Calculated properties

r²SCAN + a Boltzmann size-effect model predicts that η2-CuAl ((001) surface orientation, in-plane transport direction orthogonal to [010], no grain boundaries, purely diffuse surface scattering) (remark: not checked against measurements; its bulk resistivity comes from a calculation that missed its lab check) has a square-wire resistivity at 295 K (5 nm wide) of 39.3 μΩ cm, a square-wire resistivity at 295 K (10 nm wide) of 22.3 μΩ cm and a square-wire resistivity at 295 K (20 nm wide) of 13.7 μΩ cm.

r²SCAN+rVV10 predicts that wurtzite Al0.67Sc0.33N with Ti on 2.08% of the cation sites and C on 2.08% of the anion sites (fully relaxed, one Al31Sc16TiCN47 SQS, uniform switching through the layered hexagonal (P6_3/mmc) structure) (remark: not checked against measurements) has a switching barrier of 75.8 meV per formula unit, an energy of the reversed state relative to the start, with the dopants left in place of 1.9 meV per formula unit and a spontaneous polarization (half the charge switched along c) of 108.1 μC/cm².